Simulation summary

trigonal ZrTi$_{4}$NbN$_{6}$ in #156, neutral vacant N site (site 3 of 6), 48-atom supercell, referenced to the pure elements
functional: r2SCAN+SOC
remark: doubtful: the cells may differ in a second way, such as a distortion that only some of them made, so their differences needn't come from the stated change
formation energy: 3.03 eV

Cs2VF4 in I4/mmm, (100) surface, 8.5 Å film
functional: PBEsol+DMFT
remark: not the ground state
theoretical band gap: 3.13 eV

γ-trititanium pentaoxide in #15, Pt on the Ti site (site 2 of 2), 1-in-12 replacement
functional: DFT-r2SCAN
a-axis length: 10.24 Å
b-axis lattice constant: 5.055 Å
lattice parameter c: 7.081 Å
average distance from the impurity site to the 6 nearest atoms: 2.320 Å
change in average atomic volume: 0.280 %

hexagonal Fe$_{2}$Co$_{3}$ in #187, Ir on the Co site (site 4 of 4), 16.7% Ir doping
functional: OFR2
density of states within about 0.4 eV of the Fermi energy: 1.149 states/eV per atom
spin polarization near the Fermi level: -49.63 %
total spin magnetic moment of the cell: 18.98 μ_B
max. atomic spin moment m$_{s}$: 2.641 μ_B

hexagonal Mg$_{2}$Ni$_{3}$P(10$\bar{1}$0) surface in #194, 8.5-Å-thick slab
functional: DFT-PBEsol
density of states within about 0.2 eV of the Fermi energy: 0.617 states/eV per atom

tetragonal Pu$_{4}$SO$_{3}$F$_{4}$ in #121
functional: DFT-HSE06
remark: doubtful
theoretical band gap: 2.30 eV

orthorhombic Si$_{2}$CN$_{4}$ in #41, Ir on the Si site, 12.5% Ir doping
functional: DFT-HSE06
theoretical largest eigenvalue gap in the neighborhood of the Fermi level: 1.684 eV
theoretical energy of the lowest unoccupied state relative to the highest occupied state: 1.684 eV
total spin magnetic moment of the cell: 1 μ_B
max. atomic spin moment m$_{s}$: 0.426 μ_B

ScAu2Al in Fm-3m
functional: DFT-PBEsol
volume: 17.2 Å³ per atom

orthorhombic ordered Ga$_{0.5}$Al$_{0.5}$Sb in #21, neutral Ga antisite on the Al site (site 2 of 2), 24-atom supercell, referenced to the pure elements
functional: DFT-r2SCAN
formation energy: 0.07 eV

orthorhombic Cu$_{2}$AlTeSe$_{2}$(110) surface in #36, 11.9-Å-thick slab
functional: WC
theoretical band gap: 0.00 eV

monoclinic barium iridium trioxide in #15, Sc on the Ba site (10-fold site), 1-in-6 replacement
functional: DFT-PBEsol
energy of substitution: -0.16 eV

tetragonal Zr$_{4}$TaN$_{4}$(001) surface in #87, 9.2-Å-thick slab
functional: HISS
density of states within about 0.2 eV of the Fermi energy: 0.215 states/eV per atom

cubic Sr$_{4}$Zn in #221, neutral vacant Sr site (12-fold site), supercell of 35 atoms
functional: DFT-PBEsol
density of states within about 0.4 eV of the Fermi energy: 1.352 states/eV per atom

monoclinic Zr$_{4}$TaS$_{10}$ in #12, ultrathin sheet, 1 monolayer
functional: rVV10
density of states within about 0.2 eV of the Fermi energy: 0.323 states/eV per atom

orthorhombic In$_{8}$N$_{3}$As$_{5}$ in #25, neutral In antisite on the As site (site 2 of 3), 32-atom supercell, referenced to the pure elements
functional: DFT-r2SCAN
formation energy: 1.98 eV

HfCoAl2 in Cmcm
functional: MACE-MPA-0 (machine-learned potential)
volume: 15.4 Å³ per atom

monoclinic ordered Mg$_{0.5}$Cd$_{0.5}$S$_{0.5}$Se$_{0.5}$(010) surface in #6, 18.7-Å-thick slab
functional: DFT (LDA)
electron affinity (EA): 4.44 eV

hexagonal Cd$_{2}$Cu$_{3}$Ga in #194
functional: DFT-HSE06
theoretical band gap: 0.00 eV

monoclinic ordered Hf$_{0.5}$Zr$_{0.25}$Ti$_{0.25}$Se$_{2}$ in #10, ultrathin sheet, number of layers: 2
functional: rVV10
cleavage energy: 0.42 J/m^2

Mg2ZnS3 in Cc, In substituting for Zn, 1 in 6
functional: DFT-HSE06
theoretical largest eigenvalue gap in the neighborhood of the Fermi level: 2.638 eV
theoretical energy of the lowest unoccupied state relative to the highest occupied state: 0.563 eV
total spin magnetic moment of the cell: 1 μ_B
max. atomic spin moment m$_{s}$: 0.246 μ_B

monoclinic MgScZn$_{3}$ in #11, neutral interstitial Sc, 40-atom supercell, referenced to the pure elements
functional: MS-B86bl
remark: doubtful: it includes the strain energy of another functional's geometry
formation energy: 1.89 eV

Ca3AgGa3Sn2 in P-62m, (10-10) surface, 6.3 Å film
functional: DFT-PBEsol
E$_{surf}$: 0.90 J/m^2

orthorhombic SrPtCuGa$_{2}$ in #67
functional: r2SCAN+rVV10
density of states within about 0.4 eV of the Fermi energy: 0.436 states/eV per atom

orthorhombic YZr$_{2}$Ga(010) surface in #63, 10.3-Å-thick slab
functional: DFT-r2SCAN
vacuum work function: 2.97 eV